Calculated properties

When interstitial H near the interface of amorphous SiO2 on amorphous InGaZnO4 (model 2) (2.0 Å into the amorphous SiO2 from interface 2, bonded to 1 O at charge +1, bonded to 1 Ga + 1 In at charge -1, Fermi level at the VBM of amorphous InGaZnO4, against H2 molecules) is calculated with r2SCAN (remark: one site in one model; not checked against measurements), the formation energy, charge state +1 is -2.36 eV.

We ran RPBE//rev-vdW-DF2 on N* on Si-terminated CoSi2(111) with SiCl* preadsorbed at a coverage of 5.4 nm⁻² (1.12 nm² of surface per periodic cell) (remark: the same calculation in rev-vdW-DF2 missed its lab check on clean surfaces) and found that its formation energy relative to NH3(g) and H2(g) is 2.02 eV.